Simulation summary

Crystal & Case & Functional & Remark & Bond length d(Cl-Si) [Å] & Height along the surface normal, measured from the adsorbate-free slab's topmost heavy atom [Å] \\
\hline
bare anatase-phase TiO$_{2}$ (101) substrate & Cl atom (bonded to Si) of intact adsorbed SiHCl3, coverage 0.86 per nm² & r²SCAN+rVV10 & at best metastable, as a reacted form is lower & 2.02 & 4.5 \\